optB86b-vdW on r²SCAN geometries predicts that Pd migration by the interstitial mechanism in Ta (P42/mnm) (remark: not checked against measurements) has a formation energy of the highest transition state for Pd migration, referenced to bulk Pd of 3.50 eV.